Calculated properties

| Crystal | Space group | Method | Cell volume per atom [Å3/atom] |
|---|---|---|---|
| orthorhombic BaZn2O3 | Immm | HSE | 13 |
| orthorhombic MgZnSnO4 | Imma | SevenNet-0 (machine-learned potential) | 12 |
| orthorhombic Ca2CdSbBi | Cmc2_1 | GGA-PBEsol | 29 |
| FeCo2B | Pnma | MACE-MPA-0 (machine-learned potential) | 10 |
| tetragonal Hf2Pt2GaBi | I-42d | GGA-PBEsol | 21 |
| monoclinic SnGeTe2S2 | C2 | PBEsol+D3 | 29 |
| orthorhombic VMo2 | Cmcm | r²SCAN | 15 |
| Zn8SeTe7 | Pmm2 | Stillinger-Weber (force field) | 28 |